## HfTe2Cl2(001) slab in C2/m, monoclinic, 12.9 Å slab
DFT-r2SCAN results
ionization potential: 5.3 eV

## Sn4PtS8Se2 in Cm, monoclinic, ultrathin sheet, 1L
r²SCAN+D3(BJ) results
ionization potential: 6.4 eV